Simulation summary

[HSE06 on r²SCAN+rVV10 geometries] rocksalt-structured AlN with 25% of its cation sites taken by Mg and 25% by Ge, unstressed, disorder represented by a single Al24Mg12Ge12N48 quasirandom cell (remark: the same calculation in r2SCAN+rVV10 missed its lab check): total energy difference with respect to the wurtzite phase = 355.0 meV per formula unit
[HSE06 on r²SCAN+rVV10 geometries] B1-phase ZnS with Mg occupying 50% of cation sites, unstressed, disorder represented by a single Zn24Mg24S48 quasirandom cell (remark: the same calculation in r2SCAN+rVV10 missed its lab check): total energy difference with respect to the wurtzite phase = 299.4 meV per formula unit
[r²SCAN+rVV10] rock salt Al0.75Sc0.25N with Mg on 2.08% of the cation sites and Hf on 2.08% of the cation sites, stress-free, one quasi-random Al34Sc12HfMgN48 cell (remark: this method missed its lab check): total energy difference with respect to the wurtzite phase = 145.3 meV per formula unit
[LDA] B1-phase GaN with Cr occupying 8.33% of cation sites, unstressed, disorder represented by a single Ga44Cr4N48 quasirandom cell (remark: the same calculation in r2SCAN+rVV10 missed its lab check; an electronic state is unsure): total energy difference with respect to the wurtzite phase = 685.6 meV per formula unit
[r²SCAN+rVV10] zinc blende AlN with Sr on 4.17% of the cation sites and Zr on 4.17% of the cation sites, stress-free, one quasi-random Al44Sr2Zr2N48 cell (remark: not checked against measurements): total energy difference with respect to the wurtzite phase = 74.4 meV per formula unit